Simulation summary

At the DFT-PBEsol level, NaBaScGe2O7 (P-1) shows a density of 4.52 g cm⁻³.
When InN (wurtzite, P63mc) is measured, the density is 6810 kg/m³ (300 K) and the cohesive energy is 3.79 eV per atom. According to r²SCAN+rVV10, rock-salt InN (Fm-3m) has a density of 8.55 g cm⁻³, an energy above the lowest-energy combination of other phases of 133 meV atom⁻¹ and an atomisation energy per atom of 3.74 eV per atom.